Calculated properties

With r2SCAN+rVV10, we obtain for non-crystalline Ge₂₃As₂₉Se₂₄S₂₄ (at.%) (remark: a learned potential made the glass) a harmonic specific heat at 100 K of 0.234 J g⁻¹ K⁻¹, a harmonic specific heat at 150 K of 0.293 J g⁻¹ K⁻¹, a harmonic specific heat at 200 K of 0.325 J g⁻¹ K⁻¹, a harmonic specific heat at 250 K of 0.343 J g⁻¹ K⁻¹, a harmonic specific heat at 300 K of 0.354 J g⁻¹ K⁻¹ and a harmonic specific heat at 400 K of 0.366 J g⁻¹ K⁻¹.

With HSE06, we obtain for interstitial Ag in non-crystalline O₆₆.₆₇Si₃₃.₃₃ (averaged over sites) (remark: this method failed its lab check; a learned potential made the glass; HSE06 spreads holes too much in silica) a U_eff (q = +1) of 5.81 eV and a U_eff (q = 0) of 1.47 eV.

With r2SCAN+rVV10, we obtain for non-crystalline (ZrO₂)₀.₆₆₇(Nb₂O₅)₀.₂(La₂O₃)₀.₁₃₃ (remark: a learned potential made the glass; this method failed its lab check; its conductivities tend to be low) an Allen-Feldman thermal conductivity at 600 K of 1.04 W/(m K).

Calculations on non-crystalline C₉₂H₈ (2.359 g/cm3) with r2SCAN+rVV10 (remark: a learned potential made the glass) yield a minimum thermal conductivity κ_min at 300 K from the Cahill model of 1.9 W/(m K), a Cahill–Pohl κ_min(T → ∞) of 3.9 W/(m K), a compressional wave velocity of 12.6 km/s and a transverse sound velocity vt of 7.38 km/s.

With r2SCAN, we obtain for non-crystalline TiO₂–HfO₂–ZrO₂ (71 mol% TiO₂, 15 mol% HfO₂, 14 mol% ZrO₂) (remark: a learned potential made the glass) a static relative permittivity of 27.140.

Calculations on non-crystalline (TiO₂)₀.₇₇₃(Al₂O₃)₀.₁₂₃(La₂O₃)₀.₁₀₄ with r2SCAN with HSE06's shift (remark: a learned potential made the glass) yield a theoretical Eg (Tauc) of 4.279 eV and a refractive index (633 nm) of 2.202.

With r2SCAN+rVV10, we obtain for non-crystalline In₆As₁₀Te₇₆Se₈ (at.%) (remark: a learned potential made the glass; its conductivities tend to be high) a minimum thermal conductivity κ_min at 300 K from the Cahill model of 0.24 W/(m K), a Cahill–Pohl κ_min(T → ∞) of 0.24 W/(m K), a compressional wave velocity of 2.22 km/s and a transverse sound velocity vt of 1.19 km/s.

Calculations on non-crystalline Sn₁₃Ge₅Sb₆Se₇₆ (at.%) with r2SCAN+rVV10 (remark: a learned potential made the glass) yield a dens. of 4.74 g/cm^3.